Simulation summary

At the r2SCAN+rVV10 with HSE06 band edges level, a K_{Ba} center in ordered BaSe0.25S0.75 [Cmmm, No. 65] (4g site at (0.24, 0, 0)) (remark: further charges may be stable) shows an acceptor ionization energy (1-/0) of 0.55 eV and a (1-/0) acceptor level below the conduction band of 2.44 eV. According to r²SCAN, the (100) surface of Th2O(PO4)2 [Cmce] (ending in 2 O over Th2O5P2, from the bulk band edges) has an ionization potential of 7.45 eV. According to r2SCAN+rVV10 with HSE06 band edges, a Bi_{Ac} center in Rb3Ac2BiS6 [C2/m, No. 12] (defect formation energy minimized over growth conditions) (remark: further charges may be stable) has a formation energy for EF in the middle of the band gap of -0.01 eV. At the r²SCAN level, the Ca2ScTaO6 (010) surface [P21/m, No. 11] (terminated by 2 O, with ScTa beneath, from the bulk band edges) shows a conduction band minimum below the vacuum level of 2.46 eV. At the r2SCAN with HSE06 band edges level, a V_{Zr} center in Sr4Zr3TiO12 [P-1, No. 2] (1b position, fractional coordinates 0, 0, 0.5, optimal growth conditions for forming the defect) (remark: further charges may be stable) shows a formation energy for EF in the middle of the band gap of 2.47 eV. According to HSE06, interstitial N in Hf3O3N2 [Cm] has an acceptor ionization energy (1-/0) of 1.86 eV, a (1-/0) acceptor level below the conduction band of 2.56 eV, a (3-/1-) transition level above the valence band of 2.62 eV and a (3-/1-) transition level below the conduction band of 1.81 eV. According to r²SCAN, the Zr5Ga3 (0001) surface [P63/mcm, No. 193] (Zr3Ga3-terminated, with 2 Zr beneath) has an electron work function of 4.13 eV. According to r2SCAN+rVV10, RbReH2Cl8 [P-1, No. 2] has a magnetic polarization J of 0.077 T. At the r2SCAN+rVV10 level, the C10H8Cl2N2OPb (101) surface [C2, No. 5] (H-terminated, with H and HCl beneath, from the bulk band edges) shows an ionization potential of 5.80 eV. According to r2SCAN with HSE06 band edges, a V_{Mo} center in majindeite (Mg2Mo3O8) has a (1+/2+) double donor level above the valence band of 0.71 eV, a (1+/2+) double donor level below the conduction band of 2.27 eV, a (0/1+) donor level above the valence band of 1.14 eV, a donor ionization energy (0/1+) of 1.84 eV, an acceptor ionization energy (1-/0) of 1.72 eV and a (1-/0) acceptor level below the conduction band of 1.26 eV. According to r²SCAN, the La5Pt2O12 (11-2) surface [C2/m, No. 12] (O-terminated, with PtO4, O and 5 La beneath) has an electron work function of 4.92 eV. At the r²SCAN level, the W11MoO36 (001) surface [Pmmm, No. 47] (terminated by half a plane of O, with O, W2O2, O, 2 O, WO, 2 O, O, W2O2, O, 2 O, WO, 2 O, O, W2O2, O, 2 O and WO beneath, from the bulk band edges) shows an ionization potential of 7.69 eV. At the r²SCAN level, a random substitutional alloy of Ga0.75Mn0.25Pd2 [Pnma, No. 62] shows a cell volume per atom of 14.7 A^3/atom. At the r²SCAN level, the NaZn(SO4)F (100) surface [C2/c, No. 15] (O-terminated, with O and NaZnSF beneath) shows an E − E_VBM of occupied surface states of 0.11 eV, a bulk CBM minus lowest unoccupied surface-state energy of 0.11 eV and a scalar surface stress ½ Tr f (positive if tensile) of 1.0 N/m. According to r²SCAN, the ScVO2(SeO3)2 (011) surface [P21/c, No. 14] (terminated by half a plane of O, with Se, O, O, half a plane of O and ScO beneath, from the bulk band edges) has an ionization potential of 7.43 eV. At the r2SCAN+rVV10 level, the VF5 (101) surface [Pnma, No. 62] (terminated by 3 F, with V (out of VF), 2 F, 2 F, F (out of VF), VF2 and F beneath) shows a surface energy of 0.13 J/m^2.